Calculated properties

1. Fe₃Mo₂Si (space group P6₃/mmc): r²SCAN average volume per atom 12.7 Å³ per atom
2. Bi2O2S (space group Pnnm): r²SCAN average volume per atom 18.1 Å³ per atom